DFT results

Compound; System; Functional; Remark; Result
a-SiO2 with a surface OH coverage of 4.1 per nm²; "reaction O-H* + Ru(EtCp)2 → O-Ru(EtCp)* + EtCpH (Ru(EtCp)2 = bis(ethylcyclopentadienyl)ruthenium) at a full inhibitor layer of methanesulfonic acid (bound by MeSO3H + OH* → CH3SO3* + H2O; 3.4 per nm²), less one molecule per cell,, lateral cell area: 1.45 nm²"; HSE06-D3(BJ)//r2SCAN+rVV10; "not checked against measurements; from a constrained structure, not a true saddle; one patch of a glass that a learned potential made; the slab has a lower form"; "transition-state energy relative to the separated reactants 2.19 eV; activation barrier relative to the adsorbed state 3.14 eV"
amorphous TiO2 with 4.1 OH per nm²; "reaction [C5H7O2]* + MoO2Cl2 → Cl* + [C5H7O2]MoO2Cl* at a full inhibitor layer of acetylacetone (enol) (bound by Hacac + OH* → C5H7O2* + H2O; 2.0 per nm²), less one molecule per cell,, 1.46 nm² cell"; r2SCAN+rVV10; "not checked against measurements; one patch of a glass that a learned potential made"; "transition-state energy relative to the separated reactants 0.07 eV; activation barrier relative to the adsorbed state 1.19 eV; energy of the adsorbed products relative to the separated reactants -0.86 eV"
bare W(110); "reaction Mo(NtBu)2(NMe2)2 → Mo(NtBu)(NMe2)2* + NtBu* (Mo(NtBu)2(NMe2)2 = bis(tert-butylimido)bis(dimethylamido)molybdenum) at a full inhibitor layer of aniline (bound by aniline → C6H6N* + ½ H2; 2.0 per nm²), 1.48 nm² cell"; r2SCAN+rVV10; "not checked against measurements; an unconfirmed saddle"; "transition-state energy relative to the separated reactants 1.30 eV; activation barrier relative to the adsorbed state 2.45 eV; shift of the transition-state energy by the inhibitor, inhibited less uninhibited surface, each at its best site 6.48 eV"
Si44N62H26 supercell representing amorphous SiN:H with 20 at% H; reaction Si-H + H2 → Si-H + H2 of one molecule with one Si-H bond, attack at Si bearing 1 H and 3 N, leaving H attached to 1 Si, at one 1.47 Å bond selected for a low-energy product; PBE0-D3(BJ) on r2SCAN+rVV10 geometries; "barely checked against measurements; the glass is a bond-switching model; other bonds change too; probably about 0.2 eV too low, to judge by coupled cluster on molecules"; "transition-state energy relative to the gas-phase molecule and pristine glass 2.42 eV; reaction barrier measured from the molecule's most stable state beside the bond 2.60 eV"
OH-terminated amorphous HfO2 (6.7 OH/nm²); reaction O-H* + Ta(NMe2)5 → O-Ta(NMe2)4* + HNMe2 (first ligand exchange), 1.19 nm² slab cell; r2SCAN+rVV10; "this method missed its lab check on barriers; a barrierless path may exist; one patch of a glass that a learned potential made"; "transition-state energy relative to the separated reactants -1.20 eV; Eb,rev referenced to the adsorbed products 0.62 eV; energetic span of the reaction path, desorption included (largest rise from any state to a later one) 0.32 eV"
clean Ru(0001); "reaction [C4H10O3P]H* + Hf(NEtMe)4 → [C4H10O3P]Hf(NEtMe)3* + HNEtMe (Hf(NEtMe)4 = tetrakis(ethylmethylamido)hafnium) at a full inhibitor layer of butylphosphonic acid (bound by BuPO3H2 → PC4H10O3* + ½ H2; 5.7 per nm²), lateral cell area: 1.57 nm²"; rev-vdW-DF2//r2SCAN+rVV10; "not checked against measurements; a lower path may exist; from a constrained structure, not a true saddle; the reference layer relaxed to a lower form"; "transition-state energy relative to the separated reactants 6.70 eV; activation barrier relative to the adsorbed state 7.29 eV"
clean Mo(110); reaction Mo(PhEt)2 → Mo(PhEt)* + PhEt* (Mo(PhEt)2 = bis(ethylbenzene)molybdenum), lateral cell area: 1.12 nm²; RPBE//r2SCAN+rVV10; "r2SCAN+rVV10 missed its lab check on barriers; a higher saddle may lie on the way; a structure isn't fully relaxed; crowded by its periodic images; the saddle may be that of another motion"; transition-state energy relative to the separated reactants 0.07 eV
amorphous Si3N4 with 4.3×10¹⁴ cm⁻² NH2 and 4.3×10¹⁴ cm⁻² NH; "reaction [C2H3O2]* + Hf(MeCp)2Me2 → Me* + [C2H3O2]Hf(MeCp)2Me (Hf(MeCp)2Me2 = dimethylbis(methylcyclopentadienyl)hafnium) at a full inhibitor layer of acetic acid (bound by AcOH + NH2* → C2H3O2* + NH3; 4.3 per nm²), less one molecule per cell,, lateral cell area: 1.16 nm²"; ωB97M-V//r2SCAN+rVV10; "not checked against measurements; from a constrained structure, not a true saddle; its edge-sharing tetrahedra may be unusually reactive; one patch of a glass that a learned potential made; the slab has a lower form"; transition-state energy relative to the separated reactants 0.61 eV
a-Al2O3 with a surface OH coverage of 7.2 per nm²; "reaction O-[C3H9Si]* + GaMe3 → O-GaMe2* + [C3H9Si]Me (GaMe3 = trimethylgallium) at a full inhibitor layer of (dimethylamino)trimethylsilane (bound by SiMe3(NMe2) + H* → SiC3H9* + C2H7N; 2.7 per nm²), less one molecule per cell,, lateral cell area: 1.11 nm²"; r2SCAN+rVV10; "not checked against measurements; an unconfirmed saddle; one patch of a glass that a learned potential made; the slab has a lower form"; "transition-state energy relative to the separated reactants 1.00 eV; activation barrier relative to the adsorbed state 2.29 eV"
clean Cu(111); "reaction HfCl4 → HfCl3* + Cl* at a full inhibitor layer of CF3COOH (bound by CF3COOH → C2O2F3* + ½ H2; 6.1 per nm²), less one molecule per cell,, lateral cell area: 1.48 nm²"; r2SCAN+rVV10; "not checked against measurements; the inhibitors move aside, over an unknown barrier; the top may be a constrained point on the way into the layer"; "transition-state energy relative to the separated reactants -0.40 eV; shift of the transition-state energy by the inhibitor, inhibited less uninhibited surface, each at its best site 0.71 eV"
clean (100) surface of TiN; reaction Mo(C6H6)2 → C12H11Mo* + H* (by C-H scission, with the H going to the surface's N), lateral cell area: 1.16 nm²; optB88-vdW//r2SCAN+rVV10; "r2SCAN+rVV10 missed its lab check on barriers; a structure isn't fully relaxed"; transition-state energy relative to the separated reactants 0.31 eV
amorphous Ta2O5 with 4.7 OH per nm²; "reaction O-H* + Ru(tmm)(CO)3 → O-Ru(CO)3(tmm·H)* (Ru(tmm)(CO)3 = tricarbonyl(trimethylenemethane)ruthenium) at a full inhibitor layer of acetic acid (bound by AcOH + OH* → C2H3O2* + H2O; 3.9 per nm²), less one molecule per cell,, 1.27 nm² cell"; ωB97M-V//r2SCAN+rVV10; "not checked against measurements; one patch of a glass that a learned potential made; the slab has a lower form"; "transition-state energy relative to the separated reactants -0.01 eV; activation barrier relative to the adsorbed state 1.21 eV; shift of the transition-state energy by the inhibitor, inhibited less uninhibited surface, each at its best site -0.25 eV; energy of the adsorbed products relative to the separated reactants -0.91 eV"